{"formula": "atomic Si adsorbed on Ni-terminated δ-Ni2Si(100) (axes b < a < c) precovered with 2.9 PF3 per nm²", "case": "1.05 nm² cell", "xc": "rev-vdW-DF2", "remark": "this method missed its lab check on clean surfaces; the surface itself rearranges", "adsorption energy penalty vs. the clean surface (positive = weaker binding) [eV]": 0.13}
{"formula": "IGZO", "sg": "#10", "case": "complex of a W-for-In substitution and a Li-for-Zn substitution, Ga and Zn ordered in rows, charge +1, spin 1/2, on the In site with 6 O at a mean 2.19 Å, about C1 symmetry, nucleus: In with 6 O at 2.14 to 2.26 Å, 3.34 Å from the atom with the most spin", "xc": "PBEsol on HSE06 geometries", "remark": "sensitive to the k-mesh; the isotropic part lacks core polarization", "A_iso(¹¹⁵In) [MHz]": 697, "b(¹¹⁵In) (A∥ = a + 2b) [MHz]": 6.04}